Calculated properties

Compound	Space group	Case	experiment	Theory	Workfunction [eV]
P2Pt8Y	C2/m, no. 12	(20-1) slab	-	r2SCAN	5.33
HoAu3	Pmmn	(001) surface	-	r2SCAN	4.31
TiTaC2	R-3m	(10-14) surface	-	r²SCAN+rVV10	3.82
Ta6Ni16Ge7	Fm-3m	(100) surface, no spin	-	r2SCAN	4.95
Cd2KSb2	P4/nmm, no. 129	(101) slab	-	r²SCAN+rVV10	3.17
Ti3BeP2	Pnma	(013) surface	-	r²SCAN+rVV10	4.19
Mg2Zr	I4/mmm, no. 139	(001) slab	-	r2SCAN	3.03
Lu3Pd2Ga9	Immm	(100) surface	-	PBEsol	4.30
α-Si3Ta5	-	(101) slab	-	r2SCAN	4.15
CNZr2	P4/mmm, no. 123	(110) slab	-	r2SCAN	2.86
B3Pd7	P63mc, no. 186	(10-10) slab	-	r2SCAN	4.65
AlCo2Fe2	R-3m, no. 166	(11-20) slab	-	r2SCAN	4.76
La2Pd6P3	P-62m	(10-10) surface	-	r2SCAN	3.29
Pt2Si	I4/mmm	(213) surface	Pt2Si (I4/mmm): work function = 5.6 eV (approximate mid-value of reported values)	PBEsol	5.19
Ca2Ga2Zn15	R-3m, no. 166	(10-11) slab	-	r2SCAN	3.83
SSc4Se3	P-3m1, no. 164	(10-12) slab	-	r2SCAN	3.06
Sc5Rh2Al4	Pbam	(170) surface	-	r2SCAN	3.92
HoTl	Pm-3m, no. 221	(211) slab	-	r2SCAN	3.35
Ga2Ir	Fm-3m, no. 225	(331) slab	-	r2SCAN	4.55
HfPd	Cmcm	(010) surface	-	r2SCAN	4.06
CuAl2-type BMo2	-	(332) slab	-	r2SCAN	4.50
CSi3	P-4m2, no. 115	(111) slab	-	r2SCAN	4.73
OZr6	P2221, no. 17	(201) slab	-	r2SCAN	3.75
Cu3La3Pd2	Cmcm, no. 63	(010) slab	-	r2SCAN	2.81
C4NbZr3	R-3m, no. 166	(01-18) slab	-	r2SCAN	3.68
Ga2OY4	I4/mmm, no. 139	(101) slab	-	r2SCAN	2.60
Co5Fe4Ge	C2/m, no. 12	(31-2) slab	-	r2SCAN	4.82
Sc3IrC4	C2/m	(010) surface	-	r2SCAN	1.99
Bi3CuLa5	P63/mcm, no. 193	(10-10) slab	-	r2SCAN	3.54
ZrSn2	Fddd	(111) surface	-	r2SCAN	4.23
Pd2ZnZr	Pmmn, no. 59	(001) slab	-	r2SCAN	4.30
AgIn	Pnma, no. 62	(210) slab	-	RPBE	3.90